Computed values

formula; space group; case; functional; remark; formation energy [eV/atom]
Sn3S4Se2; C2/m; -; DFT-LDA; -; -0.43
Ag2In; Cmcm; -; HSE06 hybrid DFT; doubtful: it includes the strain energy of another functional's geometry; -0.07
Nb4ZnSi; P4/mcc; -; HSE06 hybrid DFT; doubtful: it includes the strain energy of another functional's geometry; -0.35
SrAgO2; C2/m; -; SevenNet-l3i5 (machine-learned potential); -; -1.48
SrIr2O6; P-31m; -; r2SCAN meta-GGA; -; -1.39
ScZrTe; P4/nmm; -; mBEEF; doubtful: it includes the strain energy of another functional's geometry; -0.82
NaLiTe; P4/nmm; -; r2SCAN meta-GGA; -; -1.18
Mg2LaPt2; I4/mmm; -; r2SCAN meta-GGA; -; -0.97
Hf3TiTe8; R-3m; two-dimensional (2D) nanosheet, 1 layer; r2SCAN+D3(BJ); -; -0.83
orthorhombic Pd2Sn; -; -; PET-MAD-S 1.6 (machine-learned potential); -; -0.53
HfNbTi2O8; Cmmm; -; SevenNet-l3i5 (machine-learned potential); -; -2.98
AgTeI; C2/m; -; LAK; doubtful: it includes the strain energy of another functional's geometry; -0.31